Calculated properties

Crystal, Symmetry, Case, Method, Remark, Result
Hf2Nb2VC5, R-3m, "neutral C vacancy (Vac_C) (next to 6 Hf), pure-element reservoirs, 40-atom supercell", HSE06, doubtful: it includes the strain energy of another functional's geometry, formation enthalpy 1.90 eV
Hf4PtGa3, Pmm2, "neutral Ga vacancy (V_Ga) (site 3 of 3), pure-element reservoirs, 32-atom supercell", r2SCAN+SOC, doubtful: it includes the strain energy of another functional's geometry, formation enthalpy 2.95 eV
Cs4BiSbO5, Cm, -, HSE06, -, V/N 28.5 Å3/atom
trigonal BaSi2, -, "neutral C interstitial (C_i), supercell of 27 atoms, under silicon-rich conditions", AM05, doubtful: it includes the strain energy of another functional's geometry, formation enthalpy 2.18 eV
CdSn2Te3, I4/mmm, "(100) surface plane, 6.6 Å thick", WC, -, calculated energy band gap 0.00 eV
SnGeSeTe, R3m, "(010) surface plane, 10.4 Å thick", r²SCAN, doubtful: it includes the strain energy of another functional's geometry, specific surface energy 0.29 J/m2
tetragonal Fe2B, I4/mcm, "(101) surface, 4.8 Å film", PBEsol, -, specific surface energy 3.11 J/m2
Ba2Ag, P-3m1, "(10-10) surface, 8.2 Å film", r2SCAN+SOC, -, work function Φ 2.26 eV
NdPdGe2, Cmcm, -, PBEsol, -, net magnetization 0.85 μ_B/atom
MnFeNiGa, F-43m, "(110) surface plane, 4.0 Å thick", PBEsol, -, work function Φ 4.42 eV
Nb2VAu2, I4/mmm, "neutral V-on-Au antisite, 25-atom cell, from the pure elements", PET-MAD-S 1.6 (machine-learned potential), -, formation enthalpy 1.00 eV
ordered SnS0.5Se1.5, Cm, "free-standing 2D crystal, 1-layer-thick film", HSE06+D3, doubtful, electron affinity 4.98 eV
YNi2Zn4, I4/mmm, -, r2SCAN+rVV10, -, formation energy per atom -0.30 eV atom⁻¹
LiBiF4, I41/a, -, PBEsol, -, calculated energy band gap 4.81 eV
Hf2TiPt2NiAl3, Amm2, -, BLYP, doubtful: the cell and its end members may not have kept one structure, ΔE_mix vs. P-62m Hf3Pt2NiAl3 and P-62m Ti3Pt2NiAl3 5.456 meV per atom
LiCrBr4, -, "neutral Cr-on-Li antisite defect (Cr_Li) in a sheet, pure-element reservoirs, 36-atom supercell", optPBE-vdW, doubtful: it includes the strain energy of another functional's geometry, formation enthalpy 2.21 eV
Li2MgGeS4, I-4, "neutral S vacancy, 32-atom cell, from the pure elements", MACE-MPA-0 (machine-learned potential), -, formation enthalpy 2.40 eV
WRu6Al5, Cmmm, "(010) surface plane, 12.7 Å thick", r2SCAN+SOC, -, density of states N(E) averaged over approximately E_F ± 0.2 eV 0.576 states/eV per atom
Y8PSe4S3, R-3m, "neutral Y vacancy (V_Y) (next to 3 S and 3 Se), 32-site supercell", PBEsol, -, density of states N(E) averaged over approximately E_F ± 0.4 eV 0.352 states/eV per atom
ZrRuPdGa, I-4m2, "(100) surface plane, 8.4 Å thick", v2-sregTM, -, work function Φ 4.07 eV
BaMn3O6, C2/m, "substitutional N impurity at the O site (N_O) (site 6 of 7), on 1 of 24 sublattice sites", HSE12s, not the ground state; doubtful: the cell isn't fully relaxed, density of states N(E) averaged over approximately E_F ± 0.4 eV 0.000 states/eV per atom; total magnetic moment per cell 43 μ_B; maximum atom-resolved spin moment 3.562 μ_B
AgZnGaTe3, Cm, -, HSE06, -, calculated energy band gap 0.90 eV
La3InGe, Fmmm, "substitutional Si impurity at the In site (Si_In), on 1 of 6 sublattice sites", r²SCAN, -, density of states N(E) averaged over approximately E_F ± 0.4 eV 0.794 states/eV per atom
Ca4LaB3O10, Cm, "S substituting for O (site 2 of 6), 1 in 20", HSE06, -, length of lattice vector a 8.436 angstrom; lattice constant b 15.83 angstrom; lattice parameter c 3.686 angstrom; avg. dopant–NN distance 1.839 angstrom; per-atom volume change ΔV/V_0 3.666 %